Crystal & System & Functional & Remark & min. lattice const. [Å] & Middle value of the three lattice constants [Å] & max(a, b, c) [Å] & V/Z [Å³] & Maximum atomic offset with respect to the ideal structure [Å] \\
\hline
α-PbO2-type TiO2 with 2 Y for Ti and 1 W for Ti in 16 formula units & lowest arrangement found, stress-free, space group P1 & r2SCAN+rVV10 & not checked against measurements; the α-PbO2-type cell is partly reconstructed; the α-PbO2-type cell's phonons weren't tested & 4.629 & 4.992 & 5.534 & 31.95 & 0.53 \\